Computed values

r2SCANh predicts that Ni3O4 (Cmmm) has a net moment of 0.0 μB per atom.

r²SCAN gives YScF6 (Fm-3m) a net moment of 0.0 μB per atom.

r²SCAN gives double perovskite Sr₂CaReO₆ (remark: the magnetic order is undecided) a net moment of 0.1 μB per atom.

r2SCAN+rVV10 predicts that monoclinic Tl₂CN₂ (C2/m, #12) has a net moment of 0.0 μB per atom.

r²SCAN predicts that tetragonal CuFe₂VS₄ (P-42m, #111) has a net moment of 0.0 μB per atom.

r²SCAN predicts that cubic Zr₆Ir₁₆Si₇ (Fm-3m, #225) has a net moment of 0.0 μB per atom.

r²SCAN predicts that tetragonal La₂PdPtGe₅As (P4mm, #99) has a net moment of 0.0 μB per atom.

r²SCAN predicts that Na2PdCl6 (R-3) has a net moment of 0.0 μB per atom.

PBE gives Pd9In (I4/mmm) a net moment of 0.0 μB per atom.

r²SCAN predicts that tetragonal Mn₇Rh₃ (I4₁md, #109) has a net moment of 0.0 μB per atom.

PBE predicts that tetragonal HfSiS (P4/nmm, #129) has a net moment of 0.0 μB per atom.

r²SCAN predicts that FeB-type HfB has a net moment of 0.0 μB per atom.

r²SCAN gives orthorhombic YRhBi (Pnma, #62) a net moment of 0.0 μB per atom.

r2SCAN+rVV10 gives BaNiN (Pnma) a net moment of 0.0 μB per atom.

HSE06 predicts that CuMnSeI (I212121) has a net moment of 0.0 μB per atom.

r2SCAN+U predicts that cubic TiO (Pm-3m, #221) has a net moment of 0.1 μB per atom.

r²SCAN predicts that tetragonal Mn₃Ni₂PdAs₃ (I-4m2, #119) has a net moment of 1.4 μB per atom.

r²SCAN predicts that SrHf3C2N2 (R-3m) has a net moment of 0.0 μB per atom.

r²SCAN predicts that KEuW2O6 (Fm-3m) has a net moment of 0.7 μB per atom.

PBE gives hexagonal NdZn₃P₃ (P6₃/mmc, #194) (remark: 4f moments left out) a net moment of 0.0 μB per atom.

PBE gives NaLiCl2 (Fd-3m) a net moment of 0.0 μB per atom.

HSEsol predicts that trigonal Ag₂SnTe₂ (P-3m1, #164) has a net moment of 0.0 μB per atom.

vdW-DF3-opt2 predicts that rhombohedral Pb₃CdCl₈ (R-3m, #166) has a net moment of 0.0 μB per atom.

r2SCAN+U predicts that tetragonal CrRhSbO₆ (P4₂nm, #102) has a net moment of 0.2 μB per atom.

r²SCAN predicts that hexagonal UTa₃C₂N₂ (P-6m2, #187) has a net moment of 0.0 μB per atom.

r2SCAN+U predicts that rhombohedral NiMn₃O₈ (R-3m, #166) has a net moment of 0.0 μB per atom.

r2SCAN+D4 gives orthorhombic HgCl₂ (Pnma, #62) a net moment of 0.0 μB per atom.

r²SCAN predicts that trigonal SrCa₂As₂ (P-3m1, #164) has a net moment of 0.0 μB per atom.

r2SCAN+rVV10 predicts that CsTl2I2Cl (I4/mmm) has a net moment of 0.0 μB per atom.

r²SCAN predicts that orthorhombic NiOsO₄ (Cmmm, #65) has a net moment of 0.2 μB per atom.

r²SCAN gives aragonite-type PrBO₃ (remark: 4f moments left out) a net moment of 0.0 μB per atom.

PBE gives Sb2O3 (Pmn21) a net moment of 0.0 μB per atom.